Within PBEsol, GaCuCl<sub>4</sub> (space group I-4, tetragonal) (-1% biaxial strain in the (001) plane) is found to have a strain-induced change in total energy of 0.109 meV/atom and an average in-plane normal stress (+ tensile, − compressive) of -0.064 GPa.
Ti2VSi2 (space group P4/mbm) (-0.5% uniaxial strain along [110]) was studied in MACE-MPA-0 (machine-learned potential), where its strain-induced change in total energy equals 0.264 meV/atom and its uniaxial stress (tension positive) equals -1.163 GPa.
Within LDA, SC16 gallium arsenide (space group Pa-3, cubic) (+3% uniaxial strain along [001]) is found to have a strain-induced change in total energy of 6.152 meV/atom and a uniaxial stress (tension positive) of 3.265 GPa.
w-BN (space group P63mc) (+1.12% shear strain between [1-100] and [11-20]) was studied in PBEsol, where its strain-induced change in total energy equals 0.930 meV/atom and its shear stress σ<sub>s</sub> equals 4.530 GPa.
Within N12, ScAlN2 (space group P4/mmm) (+0.8% biaxial strain in the (001) plane) is found to have a strain-induced change in total energy of 1.649 meV/atom and an average in-plane normal stress (+ tensile, − compressive) of 3.572 GPa.
Zn<sub>3</sub>S<sub>2</sub>Se (space group P3m1, trigonal) (+1.5% biaxial strain in the (0001) plane) was studied in LDA, where its strain-induced change in total energy equals 3.888 meV/atom and its average in-plane normal stress (+ tensile, − compressive) equals 2.366 GPa.
Sr<sub>4</sub>SbTe<sub>2</sub>Cl (space group I4/mmm, tetragonal) (-2.4% biaxial strain in the (100) plane) was studied in r2SCAN, where its strain-induced change in total energy equals 11.21 meV/atom and its average in-plane normal stress (+ tensile, − compressive) equals -2.205 GPa.
Within MACE-MPA-0 (machine-learned potential), ScCdNi4 (space group F-43m) (+2% uniaxial strain along [001], other dimensions held) is found to have a strain-induced change in total energy of 3.386 meV/atom and a uniaxial stress (tension positive) of 3.861 GPa.